crystal  symmetry  experiment  functional  result
orthorhombic GaPtV  Cmmm, No. 65  -  r2SCAN meta-GGA  reflectance at 450 nm 50 %; reflectance at 550 nm 51 %; reflectance at 633 nm 49 %; reflectance at 650 nm 49 %
orthorhombic TiGeTe4  Cmc21, No. 36  -  r2SCAN+rVV10  G-modulus 20.5 GPa; Young's modulus 49.9 GPa; Poisson ratio 0.22; theoretical density 6.17 g/cm^3; incompressibility K 25.8 GPa; universal anisotropy index (5G_V/GR + KV/KR − 6) 1.2
tetragonal WO3 (tungsten trioxide)  P-421m, No. 113  WO3 (P21/c): formation enthalpy = -200 kcal/mol, or -2.17 eV/atom  r2SCAN meta-GGA  ΔHf -2.30 eV atom⁻¹
rhombohedral InRuNi2Sc4  R-3m, No. 166  -  r2SCAN meta-GGA  g(EF) 0.45 per eV per atom
orthorhombic AmMnO3  Pnma, No. 62  -  r2SCAN+U  mean atomic volume 11.9 Å³ per atom
orthorhombic CuPtZr2  Amm2, No. 38  -  r2SCAN meta-GGA  normalized volume derivative of the magnetic moment, (V/M)(dM/dV) 1.59; incompressibility K 150 GPa
hexagonal Zn9Ni6YCa2  P6/mmm, No. 191  -  r2SCAN meta-GGA  plasma frequency 4.20 eV; RMS Fermi velocity 4.40 ×10⁵ m/s; bulk resistivity × electron mean free path 13.6 ×10⁻¹⁶ Ω m²; ωp,min 3.23 eV; maximum plasma frequency 5.65 eV; ρλ product along the best axis 8.43 ×10⁻¹⁶ Ω m²
orthorhombic Cu3NiLa3  Imm2, No. 44  -  r2SCAN meta-GGA  calculated Eg 0.00 eV
tetragonal Hf2Gd2O5S2  I4/mmm, No. 139  -  HSE06 hybrid DFT  calculated min. direct gap 3.44 eV; calculated E_gap with SO coupling 3.38 eV
orthorhombic Fe3OF5  Pmn21, No. 31  -  r2SCAN+U  Vzz at the O nucleus -4.67 ×10²¹ V/m²; O quadrupolar asymmetry parameter ηQ 0.18; abs(CQ) for O 2.89 MHz; highest pure quadrupole resonance frequency of oxygen 0.861 MHz
orthorhombic AmFe2LaO6  Pmn21, No. 31  -  r2SCAN+U  ΔHf -2.69 eV atom⁻¹
Tl4Ta2S11  P-1  -  r2SCAN+rVV10  stiffness matrix element C24 1.2 GPa; stiffness matrix element C25 2.7 GPa; stiffness matrix element C26 -3.9 GPa; stiffness matrix element C34 1.6 GPa; stiffness matrix element C35 -4.8 GPa; stiffness matrix element C36 1.6 GPa